Formula	Case	Theory	Remark	Reaction energy without zero-point or thermal corrections [eV]	Thermodynamic driving force as ΔG of reaction at 200 °C, each gas at 1 bar [eV]	Thermodynamic driving force as ΔG of reaction at 300 °C, each gas at 1 bar [eV]	Thermodynamic driving force as ΔG of reaction at 400 °C, each gas at 1 bar [eV]
the reaction Ir(acac)(CO)2(g) + 5/2 H2(g) → Ir(s) + 4 CO(g) + 3 CH4(g)	acac: acetylacetonate	optB88-vdW//rev-vdW-DF2	this method missed its lab check, putting depositions too far uphill	1.21	-1.44	-2.00	-2.54
reaction MoBr₄(g) + 4 SiH₄(g) → MoSi₂(s) + 2 SiBr₂(g) + 8 H₂(g), per MoBr₄ consumed	-	RPBE//rev-vdW-DF2	this method missed its lab check, putting depositions too far uphill	-0.62	-3.55	-4.10	-4.66